Computed values

Formula, Symmetry, Theory, Remark, Energy relative to the composition-weighted average of Ga2Al2As3Sb and Ga2Al2As3Bi in their R3m forms [meV atom⁻¹]
Ga4Al4As6BiSb, "Pm, No. 6", PBEsol+D3(BJ), doubtful: it includes the strain energy of another functional's geometry, 0.906